Crystal & Space group & Case & Theory & Result \\
\hline
BiMg$_2$O$_4$ & I4$_1$/amd, No. 141 & neutral vacancy on the oxygen sublattice (V$_{\mathrm{O}}$), supercell of 28 atoms & optPBE-vdW & N(E) within ~0.4 eV of E$_F$ 0.201 states/eV per atom \\
Ni$_5$Pd & P$\bar{6}$m2, No. 187 & (11$\bar{2}$0) facet, t$_{film}$ = 5.1 Å & DFT-PBEsol & electron work function 4.67 eV \\
Cl$_6$CsLiSn & P312, No. 149 & (11$\bar{2}$0) facet, t$_{film}$ = 13.0 Å & DFT-r2SCAN & ionization energy 6.65 eV \\
CN$_3$V$_2$W$_2$ & Fmm2, No. 42 & phosphorus replacing nitrogen (P$_{\mathrm{N}}$) (next to 4 V and 2 W), 1-in-9 replacement & DFT-PBEsol & substitution energy E$_{sub}$ 2.38 eV \\